Calculated properties

polar orthorhombic (Pca21) Hf<sub>0.75</sub>Zr<sub>0.25</sub>O<sub>2</sub> with Ge on 3.12% of the cation sites (stress-free, one quasi-random Hf23Zr8GeO64 cell) was studied in r²SCAN+rVV10, where its mean Bader charge of Ge equals 2.51 e, its mean Bader charge of Hf equals 2.73 e, its mean Bader charge of Zr equals 2.69 e and its mean Bader charge of O equals -1.36 e.

Within r²SCAN+rVV10, SiMe3Cl adsorbed on hydroxylated α-Al2O3(1-102), with 4.1 terminal OH and 4.1 bridging OH per nm² (coverage 0.82 per nm², intact) (remark: at best metastable, as a reacted form is lower in r2SCAN+rVV10) is found to have a net Bader charge on the adsorbate of 0.02 e and a vacuum level shift on adsorption of -0.56 eV.

A Co atom occupying an Al lattice site in Al<sub>7</sub>BN<sub>8</sub> (Cm, #8) (an ordered alloy, on the 4b site with 4 N neighbours at a mean 1.90 Å, with the pure elements as reservoirs) was studied in HSE (remark: a hybrid suits this metal reservoir poorly; not checked against measurements), where its formation energy with Fermi level at valence band top (charge -2) equals 10.39 eV.

An O vacancy (charge 0; 3.5 Å into the amorphous GeO2 from the interface; nearest its centre are Ge at 1.4 Å, Ge at 1.4 Å and O at 2.6 Å) in a stack of GeO2 on Ge(001) was studied in PBEsol on HSE06 geometries (remark: atoms' shifts narrowly missed their lab check; one small model of the interface), where its initial-state O 1s binding-energy shift caused by the defect (one atom 3.8 Å from the defect's centre) equals -0.03 eV, its initial-state Ge 2p binding-energy shift caused by the defect (one atom 4.1 Å from the defect's centre) equals -0.03 eV and its initial-state Ge 2p binding-energy shift caused by the defect (one atom 4.2 Å from the defect's centre) equals 0.04 eV.

a near-interfacial V_O center in the SiO<sub>2</sub> (amorphous)/β-Ga<sub>2</sub>O<sub>3</sub>(-201) stack (0.9 Å into the β-Ga2O3 from interface 2, at a site bonded to 3 Ga) was studied in r²SCAN (remark: one site in one model; shallow levels aren't counted), where its stable charge with the Fermi level at the VBM of β-Ga2O3 equals 2 e and its stable charge with the Fermi level at the CBM of β-Ga2O3 equals 0.00 e.

the splitting of surface-bound CH<sub>3</sub>CH<sub>2</sub>I into surface-bound CH<sub>3</sub>CHI and H on the molybdenum (110) surface already carrying 2.3 ethylcyclopentadienyl ligands per square nanometer (1.75 nm² cell) was studied in rev-vdW-DF2 (remark: this method missed its lab check on clean surfaces' barriers; the clean surface's value is doubtful; a reactant or product has no intact minimum; the clean surface's cell may differ in width; further bonds break past the saddle), where its energy of the transition state less that on the clean surface, both relative to the gas equals 1.32 eV.

An O atom (bonded to 2 Ga and 1 Zn; 3.32 Å from the defect) at an O vacancy (charge +2; the missing O was bonded to 3 Ga and 1 Zn; nearest metals Ga at 1.9 Å, Ga at 2.3 Å, Zn at 2.5 Å, Ga at 2.8 Å and Ga at 3.0 Å) in amorphous gallium zinc oxide with an atomic Ga:Zn ratio of 5:1 was studied in r²SCAN (remark: not checked against measurements; a learned potential made the glass; includes a lasting rearrangement of the glass; without the cell's charged background, about 0.2 eV higher per unit of positive charge; with the core hole its sign may differ), where its initial-state O 1s binding-energy shift (relative to its element's mean in the defect-free film) equals 0.20 eV and its initial-state O 1s binding-energy shift (relative to the same atom without the defect) equals 0.06 eV.

Within r²SCAN on r²SCAN+rVV10 geometries, Mg in place of Al paired with a vacancy of N at the 180° domain wall on (11-20) in wurtzite AlN (the armchair inversion boundary, charge +2, defect at (0.333, 0.667, 0) and (-0.333, 0.333, 0) of the non-polar parent's cell, one defect per 107 Å² of wall, wall moving held flat) (remark: not checked against measurements) is found to have a barrier for the same area of wall without the defect of 2.048 eV.

Within rev-vdW-DF2, BH<sub>2</sub> coadsorbed with acac on Ir(111) (acac preadsorbed at 3.1 nm⁻²) (1.61 nm² cell, acac: acetylacetonate) (remark: this method missed its lab check on clean surfaces; the layer rearranges into a lower form than its reference; an adsorbed state may be short-lived; the layer has a lower arrangement that the search missed; the search may have missed a lower arrangement of the layer; the clean surface's cell may differ in width) is found to have a change in adsorption energy from the clean surface (positive if weaker) of 0.48 eV.

the aqueous cleavage of the Si-O bond of Si(CF<sub>3</sub>)(OH)<sub>2</sub>-OSiH<sub>3</sub> (a cluster model of a low-k film or a silane's monolayer) by water (helped by H<sub>3</sub>PO<sub>4</sub>) (3 further explicit waters, etchant at 1 mol/L, an alternative to the lowest path found, associative path) was studied in PBE0-D3(BJ)/SMD//B3LYP-D4 (remark: this method missed its lab check), where its Gibbs energy barrier at 25 °C (largest rise from the reactants or any minimum reached first) equals 52.8 kJ/mol.

A Re atom occupying a Cd lattice site in cadmoselite (cadmium(II) selenide) was studied in r²SCAN+rVV10 with HSE06 band edges, where its lowest stable charge equals 0.00 e.

Ge on Si's site near the interface of pseudomorphic Si0.75Ge0.25 on Si(001) (2.0 Å into the Si from interface 1, at a site bonded to 4 Si, Fermi level at the VBM of Si0.75Ge0.25, against Ge and Si) was studied in r²SCAN (remark: one site in one model; not checked against measurements), where its formation energy (charge 0) equals 0.03 eV.

the cleavage of one Al–F bond in adsorbed Al(N(CH<sub>3</sub>)<sub>2</sub>)F<sub>2</sub> to give adsorbed Al(N(CH<sub>3</sub>)<sub>2</sub>)F and F on Al-terminated NiAl(100) was studied in optB88-vdW//rev-vdW-DF2 (remark: this method puts whole depositions too far uphill), where its reaction energy (each species adsorbed separately) equals 0.09 eV.

The band of the Si-O stretch of O bonded to Mg and Si (the higher in wavenumber of 2 such; one mode per cell) at the reacting site before the step Mg-O-H* + HfCl4 → Mg-O-HfCl3* + HCl (earlier: MgCp2 binds at O-H and loses Cp as CpH, then H2O replaces the grafted group's Cp with OH, releasing CpH) on α-cristobalite SiO2(101) with 4.9 single silanols per nm² (1.6 nm² cell) was studied in r²SCAN+rVV10 (remark: such values missed their lab check in r2SCAN+rVV10; other bonds also changed, which the equation doesn't show), where its harmonic wavenumber equals 1102 cm-1 and its harmonic wavenumber with D in place of H equals 1101 cm-1.

The band of the up-and-down vibration of H bonded to three Ru (mixed with the in-plane vibration of H bonded to three Ru; 3 modes per cell) at the reacting site after the step SiH3* → SiH2* + H* (earlier: SiH4 dissociates at its bond to H) on pristine Ru(0001) (1.0 nm² cell) was studied in rev-vdW-DF2 (remark: such values missed their lab check in r2SCAN+rVV10; other bonds also changed, which the equation doesn't show; the product may have lower forms), where its harmonic wavenumber (intensity-weighted mean) equals 1251 cm-1.

Within r²SCAN with HSE06 band edges, interstitial Pd in ordered Hf<sub>0.5</sub>Zr<sub>0.5</sub>O<sub>2</sub> (P-1, #2) (an ordered alloy, with the pure elements as reservoirs) (remark: a lower state may be missing; not checked against measurements) is found to have a formation energy with Fermi level in mid gap of 3.45 eV and a most stable charge with Fermi level in mid gap of 2 e.